Computed values

r2SCAN+rVV10 run on LiBa2Ag3S4 (#8) finished: calculated band gap = 1.78 eV
GGA-PBE run on cubic lanthanum cobaltite (#221) finished: density = 7.26 g/cc, decomposition energy (negative if stable) = 51 meV/atom, atomisation energy per atom = 5.90 eV/atom, total density of states (TDOS) at E_F = 1.06 per eV per atom; vs measured: LaCoO3 (R-3c): density 7280 kg/m³ (298 K, theoretical density from lattice constants)
r2SCAN meta-GGA run on W3Os (#223) finished: density = 19.81 g/cc, decomposition energy (negative if stable) = 77 meV/atom, atomisation energy per atom = 7.94 eV/atom, total density of states (TDOS) at E_F = 0.85 per eV per atom; vs measured: W3Os (phase not stated): density 19.9 g/cm³ (approximate)
HSE06 hybrid DFT run on CrMoCl6 (R3) finished: calculated band gap = 2.61 eV
r2SCAN+rVV10 run on FrFeSe2 (C2/c) finished: ΔE_f = -0.94 eV/atom
r2SCAN meta-GGA run on LiCu2AsSe4 (I-4) finished: average volume per atom = 21.9 Å³ per atom
DD-r2SCANH with spin-orbit coupling run on LuHf2TaO8 (#5) finished: calculated band gap = 6.10 eV
r2SCAN+U run on Ca2MnGeO6 (P21/c) finished: maximum on-site magnetic moment = 2.61 μB, spontaneous magnetization = 0.34 T, FM stabilisation energy against the most favourable competing order = 2 meV per magnetic atom